Computed values

Within harmonic transition-state theory on optB88-vdW//rev-vdW-DF2, the reaction Sc(Me-amd)Cp2* → Sc(Me-amd)(Cp)* + (Cp)* on Al/Sc-terminated Al3Sc(111) precovered with 10.3 Sc per nm² (2.03 nm² cell, Me-amd: N,N'-dimethylacetamidinate) (remark: the same calculation in rev-vdW-DF2 missed its lab check on clean surfaces' barriers; the program warned about an electronic state; an adsorbate's ring lies on the surface, and has nearly left its metal; an adsorbed state may be short-lived; it may split as it lands; the path may rise further; only an estimate, as no saddle converged; may be too fast, as any rise to the separated fragments isn't counted) is found to have a log10 of the forward rate constant in s⁻¹ (200 °C) of 11.1, a log10 of the forward rate constant in s⁻¹ (300 °C) of 11.4 and a log10 of the forward rate constant in s⁻¹ (400 °C) of 11.5.
Within r2SCAN molecular dynamics, the recoil ejection of SiF from the surface of Si(110) with singly terminated top-layer atoms (9.6 per nm² carrying F instead of H, any others keeping H) (recoil: 8.71 eV to whole SiF, direction: outward normal, Si-Si bonds to surface: 3, depth of group's Si below highest atom: 1.34 Å, cell: 1.25 nm², temperature: 0 K, one trajectory) is found to have a greatest force pulling the SiF back of 3.85 eV/Å, a rise of the SiF at the greatest force of 1.03 Å, an angle of its flight from the normal (as the SiF comes clear) of 45 degrees, a kinetic energy of its lateral motion (as the SiF comes clear) of 0.46 eV, a kinetic energy of its rotation and vibration (as the SiF comes clear) of 0.04 eV and a kinetic energy of the slab (as the SiF comes clear) of 0.91 eV.
Within LAK on r2SCAN geometries, an O atom (bonded to 2 Ga and 1 Zn; 3.88 Å from the defect) at an O vacancy with one H 3.6 Å away (charge -1; as H on metal; the missing O was bonded to 2 Ga and 1 Zn; the metals nearest to the vacant site are Ga at 1.5 Å, Ga at 1.6 Å, Zn at 2.1 Å, Ga at 3.2 Å and Ga at 3.2 Å) in amorphous Ga-Zn oxide (Ga:Zn = 2:1) (remark: such values missed their lab check; a learned potential made the glass; metals trap two of the electrons; includes a lasting rearrangement of the glass) is found to have a quadrupole coupling C_Q of ¹⁷O of 5.06 MHz.
the aqueous cleavage of the Si-O bond of Si(OSiH3)2(CH3)-OSiH3 (a cluster model of a low-k organosilicate) by water (helped by acetic acid) (with 3 extra explicit water molecules and 1 M etchant, via an associative route) was studied in ωB97M-V/SMD//B3LYP-D4 (remark: this method missed its lab check), where its Gibbs energy of the reactant complex relative to the separated reactants (25 °C) equals 22.7 kJ/mol, its Gibbs energy of the intermediate relative to the separated reactants (adduct, 25 °C) equals 74.2 kJ/mol, its Gibbs energy of the second transition state relative to the separated reactants (Si-O breaks and 2 H transfers, 25 °C) equals 97.0 kJ/mol and its Gibbs energy of the product complex relative to the separated reactants (25 °C) equals 30.2 kJ/mol.
free-standing wz-AlN(0001) (bulk space group P6_3mc, thickness of 7 cation layers) (2×2 surface cell, positive face with 3 OH⁻ added, negative face with 3 H⁺ added, 1 Y replacing Al per 33 Å² cell, located in the positive face's outermost cation layer) was studied in r2SCAN+rVV10 (remark: not checked against measurements; includes a lasting rearrangement of the host), where its mean change on doping in the bond vectors of cation layer 7 (counted from the polarization's positive face) equals 0.00 Å.
Within r²SCAN, In at the fcc Cu Σ19(331)[11̄0] symmetric tilt grain boundary (solute on the Cu site 2.3 Å away from the interface plane, boundary area of 1.11 nm² per solute atom) (remark: this method missed its lab check) is found to have a segregation energy from a substitutional site in bulk Cu (negative if bound) of -0.46 eV.
The tungsten-vacancy pair (W_Hf–Vac_Zr) in Hf1 O4 Zr1 (Pc, monoclinic) (polar orthorhombic phase, Hf and Zr in alternate (001) planes, charge -3, spin 1/2, about C1 symmetry, nucleus: O with 1 W at 1.77 Å and 1 Zr at 2.20 Å, 1.77 Å from the atom with the most spin) was studied in HSE, where its isotropic ¹⁷O hyperfine coupling a equals 2.32 MHz, its axial ¹⁷O hyperfine coupling b (A∥ = a + 2b) equals -3.23 MHz, its quadrupole coupling eQVzz/h of ¹⁷O equals 1.33 MHz, its field-gradient asymmetry η equals 0.57, its net spin on the atom (in its Voronoi cell) equals -0.016 electrons and its net s spin on the atom (in its PAW sphere) equals -0.001 electrons.
the intermediate of Si-Si bond oxidation by H₂O₂ in Si(SiH₃)F₂-SiH₃ (Si cluster model) in aqueous solution (2 further explicit waters, etchant at 1 mol/L, multistep oxidation; at this point: adduct) was studied in B3LYP-D4/C-PCM, where its Si-Si distance (bond to the leaving group) equals 2.364 Å, its Si-O distance (new bond) equals 1.877 Å and its angle between the new bond and the bond to the leaving group equals 87 degrees.